Formula & System & Theory & Remark & Adsorption energy (negative if bound) [eV] \\
\hline
adsorbed SiHCl$_3$ on β-Si$_3$N$_4$(0001) with surface densities of 6.0 nm⁻² OH and 6.0 nm⁻² NH & molecular adsorption, coverage 0.67 nm⁻² & HSE06-D3//r²SCAN+rVV10 & not checked against measurements; the surface is metastable, as it has a lower form & -0.54 \\